Calculations on Cl substituting for O (site 1 of 3) in Ta2O5 in Pbam (1 in 20) with PBE yield a net spin moment of the cell of 0.945 μB and a largest spin moment on one atom of 0.338 μB.
Calculations on the (001) surface of γ-SnF2 in P41212 (8.2 Å film) with HSE06 yield a calculated smallest direct gap of 5.290 eV.
Calculations on rhombohedral CuAl2S4 (copper aluminum sulfide) in R3m with PBE+D3(BJ) yield a density of states within about 0.2 eV of the Fermi level of 0.239 states/eV per atom.
Calculations on the (111) surface plane of cubic intermetallic CeSn3 in Pm-3m (t_film = 8.2 Å) with PBE yield a surface energy of 0.60 J/m².
Calculations on a sheet of WTe2 in Pmn21 (3 layers) with PBE+D3(BJ) yield a mean distance to the nearest neighbour of 2.747 Å, a height between the outermost atoms of 17.88 Å and a mean spacing of the layers of 6.848 Å.
Calculations on a slab cut parallel to the (010) plane of gold monoselenide (AuSe) (≈8-Å-thick layer) with r2SCAN yield an ionization potential of 5.04 eV.
Calculations on an In(P)^0 center (site 1 of 5) in monoclinic In4GaP5 (indium gallium phosphide) in Cm (30-atom supercell) with r²SCAN+D4 (remark: doubtful) yield a net spin moment of the cell of 0.124 μB and a largest spin moment on one atom of 0.008 μB.
With rSCAN, we obtain for the (11-20) surface plane of rhombohedral Cu2SeBr in R3m (t_film = 7.7 Å) a work function of 5.53 eV.